[PBEsol on HSE06 geometries] gallium nitride, Sr replacing Ga, charge +1, spin 1, about Cs symmetry, nucleus: Ga with 4 N at 1.91 to 1.99 Å, 1.99 Å from the atom with the most spin, mean of 2 alike: ⁶⁹Ga quadrupole coupling constant = 18.3 MHz, spin density integrated over the atom's Voronoi cell = -0.001 electrons
[r2SCAN on HSE06 geometries] beta-gallium(III) oxide, missing Ga atom paired with Ca replacing Ga, charge -1, spin 1/2, on the Ga site with 4 O at a mean 1.84 Å and the Ga site with 6 O at a mean 2.00 Å, about C1 symmetry, nucleus: Ga with 5 O at 1.87 to 2.05 Å, 3.85 Å from the atom with the most spin: ⁶⁹Ga quadrupole coupling constant = 28.8 MHz, spin density integrated over the atom's Voronoi cell = 0.001 electrons
[r2SCAN on HSE06 geometries] 4H-silicon carbide in P63mc, #186, F at an interstitial site paired with Ga replacing Si, 4H polytype, charge -1, spin 1/2, on the hexagonal site of Si, about C1 symmetry, nucleus: Ga with 3 C at 1.93 to 2.00 Å and 1 F at 1.95 Å, part of the defect, 2.51 Å from the atom with the most spin (remark: this charge is never the stable one): ⁶⁹Ga quadrupole coupling constant = 85.5 MHz, spin density integrated over the atom's Voronoi cell = 0.041 electrons
[HSE06] monoclinic IGZO in P2/m, #10, N at an interstitial site, Ga and Zn ordered in rows, charge 0, spin 1/2, about Cs symmetry, nucleus: Ga with 1 N at 1.91 Å and 4 O at 1.93 to 1.94 Å, 1.91 Å from the atom with the most spin: ⁶⁹Ga quadrupole coupling constant = -34.9 MHz, asymmetry parameter η = 0.13, spin density integrated over the atom's Voronoi cell = 0.001 electrons, PAW-sphere s spin population of the atom = -0.006 electrons, PAW-sphere p spin population of the atom = -0.005 electrons, Nd↑ − Nd↓ in the atom's PAW sphere = 0.005 electrons
[PBEsol on HSE06 geometries] bixbyite indium(III) oxide in Ia-3, #206, N replacing O paired with Ga replacing In, charge +3, spin 1, on the In site with 6 O at a mean 2.19 Å, about C1 symmetry, nucleus: Ga with 4 O at 1.89 to 1.97 Å and 1 N at 2.06 Å, part of the defect, 2.06 Å from the atom with the most spin (remark: the ground state is unsure): ⁶⁹Ga quadrupole coupling constant = 47.4 MHz, spin density integrated over the atom's Voronoi cell = 0.049 electrons
[DD-PBE0 on HSE06 geometries] aluminum nitride, Ga replacing Al paired with B replacing Al, charge +1, spin 1/2, about C1 symmetry, nucleus: Ga with 4 N at 1.93 to 2.04 Å, part of the defect, 3.74 Å from the atom with the most spin: ⁶⁹Ga quadrupole coupling constant = 16.4 MHz, spin density integrated over the atom's Voronoi cell = 0.000 electrons
[r2SCAN on HSE06 geometries] HZO in Pc, #7, Ga replacing Hf paired with Al replacing Hf, polar orthorhombic phase, Hf and Zr in alternate (001) planes, charge -1, spin 1/2, about C1 symmetry, nucleus: Ga with 4 O at 1.90 to 1.96 Å, part of the defect, 2.76 Å from the atom with the most spin (remark: this charge is never the stable one): ⁶⁹Ga quadrupole coupling constant = 23.3 MHz, spin density integrated over the atom's Voronoi cell = -0.001 electrons